a mean-field microkinetic model on rev-vdW-DF2 (worse than guessing on published processes) run on thermal Pt ALD on a Pt(111) surface with MeCpPtMe3 as precursor and NH3 as co-reactant, doses: 10 Pa for 2 s then 100 Pa for 10 s, with 5 s purges (remark: this model missed its lab check; the model has no sink for the precursor's carbon, so any that stays limits growth; no growth of Pt, with solid C favoured; that may be false, as this functional puts deposition too far uphill) finished: net Pt gain per ALD cycle at a substrate temperature of 100 °C = 0.00 atoms/nm², net Pt gain per ALD cycle at a substrate temperature of 200 °C = 0.00 atoms/nm², net Pt gain per ALD cycle at a substrate temperature of 300 °C = 0.00 atoms/nm²